DFT results

r²SCAN gives an O atom (bonded to 2 In, 1 Ga and 1 Zn; 3.52 Å from the defect) at an O vacancy holding two H (charge +2; as one H on metal and a hydroxyl; the missing O was bonded to 2 Ga and 1 Zn; nearest metals Ga at 2.0 Å, Zn at 2.1 Å, Ga at 2.5 Å, Ga at 3.1 Å and In at 3.4 Å) in InGaZnO₄ in the amorphous phase (remark: such values missed their lab check; a learned potential made the glass) a ¹⁷O QCC (C_Q) of 2.54 MHz and an asymmetry parameter of the nuclear quadrupole interaction of 0.45.